DFT results

Cl-doped amorphous Ga-Zn-O (one Cl_O, Ga:Zn = 1:1) was studied in hybrid DFT (HSE06) (remark: a learned potential made the glass; not checked against measurements), where its standard deviation over sites of the Fermi level, counted upwards from the conduction band minimum, at which the ion takes two electrons and parts into a neutral O vacancy and a distant ion (charge +1) equals 0.38 eV. Within RPBE//rev-vdW-DF2, the reaction Ti(N(CH3)2)3(Cp)* → Ti(N(CH3)2)2(Cp)* + N(CH3)2* on Si-terminated C54-TiSi2(111) precovered with 4.4 I per nm² (in-plane cell area 1.82 nm²) (remark: the layer rearranges into a higher form than its reference, and a lower one may exist; it binds differently on the clean surface) is found to have an E_TS(covered) − E_TS(clean), both relative to the gas phase of 1.52 eV. Pd on Ti's site in rutile TiO2 (P42/mnm) (net spin 0 μB at charge 0 and 1 μB at charge -1) was studied in hybrid DFT (HSE06) (remark: depends on the cell's size; the host also self-traps holes; such barriers missed their lab check, and real ones can be far lower), where its classical h⁺ capture barrier (CCD curve crossing, q_initial = -1) equals 0.20 eV and its Marcus barrier height for hole trapping at the defect with charge -1 equals 0.20 eV. the gas-phase reaction Ru(C5Me5)2 → Ru(C5Me5) + C5Me5 was studied in PBE0-D3(BJ), where its length of the Ru-C bond to the dissociating ligand before dissociation equals 2.169 Å. Within RPBE//rev-vdW-DF2, the reaction SiH3CH3* → CH3* + SiH3* on Si-terminated tetragonal MoSi2(112) precovered with 2.4 (CH3)3CN per nm² (1.65 nm² cell) (remark: a structure isn't fully relaxed; the barrier may be too low, as DFT didn't follow the whole path; the reactant is unbound in this method, so this means little) is found to have an E_a from the adsorbed reactant of 2.17 eV. Within transition-state theory on HSE06//r2SCAN+rVV10, a lone Bi atom adsorbed on H-covered Si(100)-2×1 (two H per dimer, one on each Si atom) (remark: the same calculation in r2SCAN+rVV10 missed its lab check on barriers; the prefactor is assumed, and may be tenfold off) is found to have a hop frequency per pathway in the easiest direction at 25 °C of 4.1e-20 s⁻¹, a hop frequency per pathway in the easiest direction at 100 °C of 1.5e-13 s⁻¹, a hop frequency per pathway in the easiest direction at 250 °C of 5e-06 s⁻¹ and a hop frequency per pathway in the easiest direction at 400 °C of 0.078 s⁻¹. An O atom (bonded to 1 In and 3 Zn at 1.90 to 2.08 Å) in a-InZnO (In:Zn = 1:2) (defect-free, melt-quenched sample 6) was studied in HSE06 on r2SCAN geometries (remark: such values missed their lab check; a learned potential made the glass), where its electric quadrupole coupling constant C_Q of the O-17 nucleus equals -2.60 MHz. An In atom (bonded to 5 O; to 4 O without the defect; 3.18 Å from the defect) at an O vacancy (charge +2; the missing O was bonded to 3 In; nearest metals In at 2.4 Å, In at 2.5 Å, Zn at 2.8 Å, In at 3.2 Å and In at 3.4 Å) in a-InZnO (In:Zn = 2:1) was studied in HSE06 on r2SCAN geometries (remark: such values missed their lab check, which had only other elements; a learned potential made the glass), where its quadrupole coupling constant C_Q of ¹¹⁵In equals 307 MHz. The band of the antisymmetric Ga-N stretch of N bonded to three Ga and Hf (mixed with the symmetric Hf-N stretch of N bonded to three Ga and Hf; the highest in wavenumber of 3 such; one mode per cell) at the reacting site after the step HfCl4 → HfCl3* + Cl* on GaN(10-10), clean surface (in-plane cell area of 1.0 nm²) was studied in r2SCAN+rVV10 (remark: the product may have lower forms), where its d_avg of the bonds involved in the stretching mode equals 1.994 Å, its bond-parallel Cartesian force constant k_∥ between the two bonded atoms equals 5.4 eV/Å² and its share of the assigned vibration in the band equals 51 %. Within DFT (r2SCAN), an O atom (bonded to 3 In and 1 Ga at 2.06 to 2.26 Å) in a-InGaO (In:Ga = 1:5) (defect-free, melt-quenched sample 8) (remark: such values missed their lab check; a learned potential made the glass; the sign means little, as η is near 1) is found to have an electric quadrupole coupling constant C_Q of the O-17 nucleus of -2.03 MHz and an asymmetry parameter η of the electric field gradient tensor of 0.98. Within r2SCAN+rVV10//rev-vdW-DF2, the reaction Al(CH3CH(CH2)CH3)2(dmap)* → Al(CH3CH(CH2)CH3)(dmap)* + CH3CH(CH2)CH3* on Al-terminated NiAl(100) (dmap: 1-dimethylamino-2-propoxide) (remark: the same calculation in rev-vdW-DF2 missed its lab check) is found to have an E_a from the adsorbed reactant of 0.42 eV and a transition-state level on the energy profile, with the gas-phase reactant as zero of -2.35 eV. Interstitial Cd in Ti2N (P42/mnm) was studied in DFT (r2SCAN), where its local magnetic moment on Cd equals 0 μB, its relaxation volume equals 16.9 Å³, its shortest cadmium-titanium distance equals 2.40 Å and its shortest cadmium-nitrogen distance equals 2.66 Å. Within RPBE ΔSCF on r2SCAN+rVV10 geometries, an N atom (bonded to H, C and Si, and to Si of the surface) of intact adsorbed SiH2(NHtBu)2 on bare NiSi (010) substrate (Pnma axes, b < a, c) (surface coverage 0.44 nm⁻²) (remark: its lab check passed, but had no case like this; the thin slab distorts; the surface is metastable, as it has a lower form) is found to have a BE(N 1s) relative to the Fermi edge with single-line experimental calibration of 399.41 eV. Within HSE06 on r2SCAN geometries, an O atom (bonded to 3 Ga; 2.78 Å from the defect) at an O vacancy holding two H (charge 0; as two H on metals; the missing O was bonded to 3 Ga; nearest metals Ga at 1.8 Å, Ga at 1.9 Å, Ga at 2.0 Å, Ga at 2.8 Å and Ga at 3.2 Å) in a-Ga2O3 (remark: such values missed their lab check; a learned potential made the glass) is found to have an electric quadrupole coupling constant C_Q of the O-17 nucleus of 5.56 MHz. Within PBEsol (partly with r2SCAN force constants) + T-matrix and Boltzmann transport, substitutional Te in carbon (Fd-3m) (q = +1, 1 unpaired spin, defect density 1e20 cm⁻³, without phonon-carrier scattering) (remark: the same calculation in r2SCAN missed its lab check on dopants that give free carriers; leaves out scattering by the defect's spin or reorientation; from a small supercell, whose images affect the defect strongly) is found to have a phonon thermal conductivity at room temperature with mean free paths limited to 20 nm by boundary scattering of 59.7 W/m·K, a phonon thermal conductivity at room temperature with mean free paths limited to 100 nm by boundary scattering of 144 W/m·K and a phonon thermal conductivity at room temperature with mean free paths limited to 1000 nm by boundary scattering of 227 W/m·K. Within r2SCAN with HSE06 band edges, C on Al's site in GaAl3P4 (P-43m) (an ordered alloy, in the growth that favours it most, with chemical potentials relative to the elements of 0 eV for C and -1.49 eV for Al) (remark: not checked against measurements) is found to have a formation energy in the +1 charge state with the Fermi level at the valence band maximum of 2.33 eV, a formation energy in the 0 charge state with the Fermi level at the valence band maximum of 3.95 eV, a formation energy in the -1 charge state with the Fermi level at the valence band maximum of 5.80 eV and a defect formation energy at mid-gap of 3.48 eV. Within RPBE//r2SCAN+rVV10, the reaction Al* + 3 F* + 2 CH3COOH(g) → Al vacancy + AlF(CH3COO)2(g) + 2 HF(g) at a top Al atom (originally bonded to 5 F) on α-AlF3(01-12), 5c site (surface area of 1.92 nm² per cell) (remark: r2SCAN+rVV10 missed its lab check on which materials etch) is found to have an overall reaction energy, normalised to the number of atoms removed of 3.15 eV. Within LAK on r2SCAN geometries, a Ga atom (bonded to 5 O; 3.75 Å from the defect) at an O vacancy holding two H (charge 0; as two H on metals; the missing O was bonded to 2 Ga and 1 Zn; nearest metals Ga at 1.7 Å, Ga at 1.9 Å, Zn at 2.0 Å, Zn at 3.0 Å and Ga at 3.1 Å) in a-GaZnO (Ga:Zn = 2:1) (remark: such values missed their lab check; a learned potential made the glass) is found to have a C_Q(⁷¹Ga) of 14.1 MHz. Within RPBE on rescaled r2SCAN geometries, O bound to the Si vacancy in niobium disilicide (P6222) (remark: not checked against measurements) is found to have a log10 of the vacancy concentration per host atom required to trap 50% of the O at 100 °C of -22.9, a log10 of the vacancy concentration per host atom required to trap 50% of the O at 400 °C of -13.0 and a log10 of the vacancy concentration per host atom required to trap 50% of the O at 800 °C of -8.4. Within PBEsol on HSE06 geometries, substitutional W on the Hf site paired with a Hf monovacancy in ordered Hf0.5Zr0.5O2 (Pc) (polar orthorhombic phase, Hf and Zr in alternate (001) planes, charge -1, spin 1/2, about C1 symmetry, nucleus: W with 7 O at 1.74 to 2.30 Å, part of the defect, 3.67 Å from the atom with the most spin) (remark: this charge is never the stable one) is found to have a Voronoi spin population of the atom of -0.001 electrons. Substitutional Cu on the Y site in C-type yttrium oxide (6-coordinate Y site, mean Y–O bond length 2.28 Å, spin-only moments 1 μB (charge -1) and 0 μB (charge -2)) was studied in HISS (remark: it has rearranged away from the named sites; the host also self-traps holes; such values missed their lab check), where its luminescence band width at 0 K for capture of a hole by the defect with charge -2 equals 0.51 eV. layered hexagonal GaN alloyed with Mg and Sn (4.17% and 4.17% of the cation sublattice, respectively), flat layers imposed (relaxed lattice parameters and positions (zero stress), one Ga44Mg2Sn2N48 SQS, no configurational averaging) was studied in HSE06 on r2SCAN+rVV10 geometries (remark: not checked against measurements), where its ΔE relative to wurtzite equals 452.1 meV per formula unit. Substitutional Al on the Si site paired with substitutional P on the Si site in sinoite (disilicon dinitride oxide) (charge 0, atom: O with 1 P at 1.52 Å and 1 Al at 1.77 Å, 1.5 Å from the defect) was studied in HSE06 ΔSCF on r2SCAN geometries (remark: such values missed their lab check), where its O 1s core-level binding energy shift from the defect-free crystal equals 0.38 eV. Within ωB97M-V with measured sublimation enthalpies, the reaction 1/3 AlH3(N(CH3)3)(g) + 1/4 [CuCl]4(g) → Cu(s) + 1/3 AlCl3(g) + 1/3 N(CH3)3(g) + 1/2 H2(g) (remark: this method missed its lab check) is found to have a ΔH_298K for the reaction of -0.97 eV. Within PW6B95-D3(BJ)//ωB97X-D3(BJ), the reactant complex of the gas-phase abstraction Co(acac)2 + OH → Co(CH3C(O)CHC(CH2)O)(acac) + H2O (quintet; acac: acetylacetonate) (remark: not checked against measurements) is found to have an enthalpy minus the summed enthalpies of the isolated reactants, all at 298 K of -63.4 kJ/mol. A B interstitial in tungsten carbide (P-6m2) (lowest-energy site, B coordinated by 3 C, relative to α-rhombohedral B) was studied in PBEsol on rescaled r2SCAN geometries (remark: not checked against measurements), where its heat of solution without zero-point correction equals 0.72 eV. Within PBEsol with a finer k-mesh on r2SCAN+rVV10 geometries, a wurtzite-type GaN(0001) capacitor with V-terminated VN(111) electrodes at zero bias (8 cation layers thick, rock-salt VN strained to match the film, single domain) (remark: the same calculation in HSE06 missed its lab check; an interface reacted; carriers spilled into the film in r2SCAN+rVV10, so barriers and fields reflect a pinned band edge, not the interface; in GaN, electron barriers came out too high and hole barriers too low) is found to have an electron barrier Φ_e at the interface with negative bound polarization charge of -0.80 eV, a Φ_n (P pointing toward the interface) of 1.19 eV, a p-type Schottky barrier with polarisation pointing away from the interface of 2.67 eV and a φ_Bp at the interface where P points from the film into the electrode of 0.68 eV. Within hybrid DFT (HSE06), substitutional Re on the Ga site in IGZO (P2/m) (Ga and Zn ordered in rows, charge +1, spin 3/2, about C1 symmetry, nucleus: Ga with 5 O at 1.85 to 2.21 Å, 3.5 Å from the atom with the most spin) (remark: the isotropic part lacks core polarization) is found to have a gallium-69 hyperfine parameter along the principal axis of weakest coupling of 69.7 MHz, a middle principal value of A(⁶⁹Ga) by magnitude of 69.7 MHz and a largest-magnitude principal value of the ⁶⁹Ga hyperfine tensor of 77.3 MHz. Within DD-RSH-CAM, substitutional Bi on the Ga site in gallium phosphide is found to have a d_min(Bi–P), q = +2 of 2.56 Å, a magnitude of the Bi displacement from its lattice site for defect charge +2 of 0.07 Å, a d_min(Bi–P), q = +1 of 2.60 Å, a magnitude of the Bi displacement from its lattice site for defect charge +1 of 0.01 Å, a d_min(Bi–P), q = 0 of 2.63 Å and a magnitude of the Bi displacement from its lattice site for defect charge 0 of 0.35 Å. Within PBEsol on r2SCAN geometries, Co diffusion by exchange with a vacancy in hafnium carbide (Fm-3m) (on the C sublattice, in a pair with one C vacancy) (remark: not checked against measurements; a lower path may be missing; activation energies built on it missed their lab check) is found to have an E_m (3D) of 2.09 eV and a maximum saddle-point energy of the dopant-moving jumps, with the lowest dopant–vacancy pair as zero of 0.36 eV. Within r2SCAN+rVV10, W(NtBu)2(NMe2)2 adsorbed on bare Si0.5Ge0.5(100), with buckled dimers (p(2×2)) (molecular adsorption, coverage 0.41 nm⁻²) (remark: partly dissociated, with a bond stretched by over 18%; one random arrangement of the alloy) is found to have a surface distortion energy of 1.31 eV, a molecular deformation energy on adsorption of 3.58 eV, an adsorbate-surface interaction energy relative to the deformed fragments of -8.16 eV and a nonlocal dispersion component of E_ads of -1.06 eV. Within DFT (r2SCAN), Pb diffusion along the coincidence interface of Rh(111) with Al-terminated α-Al2O3(0001) (3:1 lattice match, 30° rotation, strains of -2.2% and -2.2% in Al2O3) (remark: this method missed its lab check; an idealized interface; the cell's two interfaces act on each other across the thin layer) is found to have an energy of substitutional Pb relative to the lowest-energy Pb configuration there of 0.00 eV and a ΔE(Pb_Rh–V_Rh) vs. the lowest-energy Pb configuration there of 0.39 eV.